Simulation summary

compound & theory & result \\
\hline
C atom jumping along Si(0)–Si(III)–O in Si(110)/SiO$_2$ interface model A (entry 8, Si–Si = 2.34 Å, Si–O–Si = 134°) at strain ε = +4.0% & PET-MAD (a learned potential) & formation energy relative to the atom in crystalline Si 0.843 eV; energy change in the hop 3.27 eV \\
Si hopping along Si³⁺-O-Si⁴⁺ at a Si(110)/SiO2 interface, model C (across 33: Si-O-Si 156°) & r2SCAN (CP2K, relaxed) & formation energy relative to the atom in crystalline Si 3.66 eV; migration barrier 3.09 eV \\
P hopping along Si⁰-Si²⁺-O at a thick Si(001)/SiO2 interface, model C (entry 30: Si-Si 2.33 Å, Si-O-Si 141°) at +4.0% strain & PET-MAD (a learned potential) & formation energy relative to the atom in crystalline Si 2.66 eV; energy change in the hop 0.0352 eV \\
Ge migration along the O-Si⁴⁺-O path at the Si(110)/SiO$_2$ interface (model D, around site 8, Si-O-Si angles 127° and 136°) & PET-MAD (a learned potential) & formation energy relative to the atom in crystalline Si 4.55 eV; migration barrier 0.0376 eV \\
Pb jump along Si(0)–Si(II)–O at a rough interface between Si(001) and SiO$_2$ (case 7, Si–Si distance 2.40 Å, Si–O–Si angle 132°) & r2SCAN (CP2K, relaxed) & formation energy relative to the atom in crystalline Si 2.74 eV; energy change in the hop -0.824 eV \\
C migration along the NH–Si⁴⁺–O pathway (NH in place of O) at the Si(001)/SiO$_2$ interface under +4.0% strain (model B, around site 30, Si–O–Si bond angles of 153° and 157°) & PET-MAD (a learned potential) & formation energy relative to the atom in crystalline Si 2.20 eV; energy change in the hop 1.62 eV \\
O-to-O hopping of As around Si⁴⁺ in model A of the Si(111)–SiO$_2$ interface (site 8, Si–O–Si = 131° and 117°) & PET-MAD (a learned potential) & formation energy relative to the atom in crystalline Si 4.48 eV; energy change in the hop -0.597 eV \\